Simulation summary

Co₈Si₃Ge (space group Pm) / SevenNet-l3i5 (machine-learned potential) / E_form -0.4 eV/atom
Ca₂PN₃ (space group Cmce) / DFT-PBEsol / E_form -1.3 eV/atom
Ni₈Pd₂Al₅Ga (space group I4/mmm) / DFT-PBEsol / E_form -0.6 eV/atom
WCoGe (space group Pnma) / SOGGA (remark: doubtful: it includes the strain energy of another functional's geometry) / E_form -0.1 eV/atom
CrFe2Ni5 (space group I4/mmm) / DFT-PBEsol (remark: doubtful) / E_form 0.0 eV/atom
C15 NbCr₂ (space group Fd3̄m) / OFR2 / E_form 0.0 eV/atom; vs experimental value: formation enthalpy -5 kcal/mol (298 K)
Pd₂TeSe₂S (space group P2₁) / rev-vdW-DF2 (remark: doubtful: it includes the strain energy of another functional's geometry) / E_form -0.2 eV/atom
BaSrLa₂Ni₂O₈ (space group Amm2) / DFT-r2SCAN / E_form -2.6 eV/atom
Sc₅Ti₃N₈ (space group R3̄m) / mBEEF (remark: doubtful: it includes the strain energy of another functional's geometry) / E_form -2.0 eV/atom
IrCo2Ni2Al5 (space group P4mm) / DFT-HSE06 (remark: doubtful: it includes the strain energy of another functional's geometry) / E_form -0.8 eV/atom
Ba₂Sb₂AsP₃ (space group P1) / DFT-r2SCAN / E_form -0.7 eV/atom
Cd₄S₃Se (space group Cm) / PBEsol+D3(BJ) / E_form -0.6 eV/atom
Hf₂TiSe₄Te₂ (space group C2/m) / rev-vdW-DF2 (remark: doubtful: it includes the strain energy of another functional's geometry) / E_form -1.1 eV/atom
HfB (hafnium monoboride) (space group Cmcm) / DFT-PBEsol / E_form -0.8 eV/atom; vs experimental value: HfB (phase not stated): formation enthalpy -47 kcal/mol (298 K)
ZrTe₅ (zirconium pentatelluride) (space group Cmcm) / PET-OMat-S (machine-learned potential) (remark: doubtful: it includes the strain energy of another functional's geometry) / E_form -0.5 eV/atom
VGe₂ (vanadium digermanide) (space group P6₂22) / DFT-r2SCAN / E_form -0.1 eV/atom